Formula; Case; Method; Remark; Interlayer spacing (between the Mo and the upper MoSi2) [Å]; Shortest Mo–Si bond length across the Mo/top MoSi2 interface [angstrom]; Shortest Mo-Mo distance (between the Mo and the upper MoSi2) [Å]
C11b MoSi2(110) / 4 atomic planes of bcc Mo(110) / C11b MoSi2(110) junction; layers named in order from the bottom, domain matching 4:10:4 in surface cells, strain within 0.9%, close-packed rows offset in azimuth by 4° then 4° relative to the preceding layer; r2SCAN; an idealized interface; 2.31; 2.59; 2.73